Simulation summary

crystal & symmetry & system & method & remark & result \\
\hline
In-Zn-O in the amorphous phase (In:Zn at. ratio 1:3) & - & O atom (bonded to 3 In and 2 Zn at 1.96 to 2.37 Å), pristine, quenched model 5 & LAK on r2SCAN geometries & such values missed their lab check; a learned potential made the glass; the sign means little, as η is near 1 & ¹⁷O QCC (C_Q) -2.70 MHz \\
amorphous Ga2O3 & - & O atom (bonded to 3 Ga; 3.69 Å from the defect) at an O vacancy holding one H (charge +1; as H on metal; the missing O was bonded to 3 Ga; nearest metals Ga at 1.8 Å, Ga at 2.1 Å, Ga at 2.4 Å, Ga at 3.2 Å and Ga at 3.5 Å) & DFT-r2SCAN & such values missed their lab check; a learned potential made the glass & ¹⁷O QCC (C_Q) 5.47 MHz; asymmetry parameter η of the electric field gradient tensor 0.31 \\
monoclinic ZrO$_2$ & P2$_1$/c, no. 14 & $\mathrm{Ta_{Zr}}$ center, charge 0, spin 1/2, about C1 symmetry, nucleus: O with 1 Ta at 2.05 Å and 2 Zr at 2.05 to 2.17 Å, 2.05 Å from the atom with the most spin & r2SCAN on HSE06 geometries & in a test radical the isotropic part was over 25% off the all-electron value & isotropic hyperfine interaction with the oxygen-17 nucleus 0.95 MHz; A$_{dip}$(¹⁷O) (A∥ = A$_{iso}$ + 2A_dip) -2.11 MHz \\
SnO & P4/nmm, no. 129 & (001) surface, litharge structure, 19.1 Å slab, relaxed in the 1×1 cell, cut between atomic planes 2.48 Å apart, with Sn outermost on both sides, for the O atom 1.16 Å below the outermost atom & r2SCAN+rVV10 & - & atomic displacement along the outward surface normal from the bulk-truncated position 0.00 Å; lateral displacement relative to the bulk-terminated position 0.00 Å; QTAIM atomic charge -1.33 e; nearest O–Sn separation 2.224 Å \\
Ti(0001) with 0.8×10¹⁴ Br/cm² on its terrace & - & etch step *Ti + *Br → TiBr(g) (the Ti is an adatom, and takes Br from the terrace), surface unit cell of 1.19 nm² & rev-vdW-DF2//r2SCAN+rVV10 & not checked against measurements; its electronic state is in doubt; r2SCAN+rVV10's magnetism here may be an artefact; the saddle may be that of another motion & activation barrier 0.10 eV; transition-state energy relative to the adsorbed products 0.10 eV \\
gas-phase ion-pair formation e⁻ + NbF5(NHMe2) → NbF4(NHMe2)⁺ + F⁻ + e⁻ & - & - & B2GP-PLYP-D3(BJ)//ωB97X-D3(BJ) & not checked against measurements & 0 K thermochemical limit for the reaction 8.99 eV \\
bare CoSi2(111), ending in a Si-Co-Si trilayer & - & ordered monolayer of the amine C18H39N (R-NH2 → RNH2*, R = octadecyl), 2-molecule cell, 4.1 molecules/nm² & BEEF-vdW on rev-vdW-DF2 geometries & this kind of calculation missed its lab check; such changes were mostly too negative; not every molecule is bonded to the surface & overlayer-induced change in work function ΔW -2.41 eV \\
CH$_3$N(CH$_3$)CHCH$_2$ adsorbate on Ni$_2$Al$_3$(10$\bar{1}$1), Al-terminated & - & - & RPBE//rev-vdW-DF2 & the same calculation in rev-vdW-DF2 missed its lab check on binding energies & ΔG$_{ads}$ (harmonic approximation, 200 °C, 10 Pa) 0.35 eV; ΔG$_{ads}$ (harmonic approximation, 300 °C, 10 Pa) 0.66 eV; ΔG$_{ads}$ (harmonic approximation, 400 °C, 10 Pa) 0.96 eV \\
Ga-Zn-O in the amorphous phase (Ga:Zn at. ratio 1:5) & - & Zn atom (bonded to 5 O; to 4 O without the defect; 3.57 Å from the defect) at interstitial H (charge -1; as a hydroxyl; nearest metals Zn at 2.4 Å, Zn at 2.6 Å, Zn at 2.7 Å, Zn at 2.7 Å and Zn at 2.7 Å) & DFT-r2SCAN & such values missed their lab check; a learned potential made the glass; metals trap two of the electrons, and in HSE06 such forms are almost never as stable as charge +1; includes a lasting rearrangement of the glass & ⁶⁷Zn C_Q 23.2 MHz; asymmetry parameter η of the electric field gradient tensor 0.36 \\
(101) surface of α-cristobalite SiO$_2$ with 4.9 Q³ silanols/nm² & - & band of the C-H stretch of CH3 bonded to N (the higher in wavenumber of 2 such; one mode per cell) at the reacting site after the step Zr-O-H* + Hf(NMe2)4 → Zr-O-Hf(NMe2)3* + HNMe2 (earlier: ZrCl4 binds at O-H and loses Cl as HCl, then H2O replaces the grafted group's Cl with OH, releasing HCl (three times)), 1.6 nm² supercell & r2SCAN+rVV10 & not checked against measurements; the product may have lower forms & IR intensity per cell with the field normal to the surface 21 km/mol \\
SiO2 on 3C-SiC(001) & - & O atom (bonded to 2 Si at 1.60 to 1.63 Å with an angle of 120°; at the interface) in a stack & HSE06 ΔSCF & atoms' shifts narrowly missed their lab check; one small model of the interface & O 1s binding energy shift relative to the average inside the amorphous SiO$_2$ -0.83 eV \\
surface-hydroxylated bixbyite-structured In$_2$O$_3$(111) bearing 3.4 bridge-bonded OH per nm² & - & O atom (in C2H5O; bonded to C, and to 2 In of the surface) of the adsorbed product of the step OH* + EtOH → OEt* + H2O, coverage 0.56 × 10¹⁴ cm⁻² & HSE06 ΔSCF on r2SCAN+rVV10 geometries & not checked against measurements; the product may have lower forms & ΔE$_B$ O 1s relative to gas-phase EtOH O bonded to H and C -3.82 eV \\